| crystal | symmetry | method | ρ(300 K) for 8 nm × 8 nm wire from r2SCAN [μΩ·cm] |
|---|---|---|---|
| Zr2CS MAX phase | P63/mmc | DFT-r2SCAN | 37.5 |
| In1 Rh2 Zn1 | Fm-3m | DFT-r2SCAN | 21.8 |
| Au1 Nb3 Pd1 | I4mm | DFT-r2SCAN | 31.0 |
| La2Ni2I | P-1 | DFT-r2SCAN | 119.5 |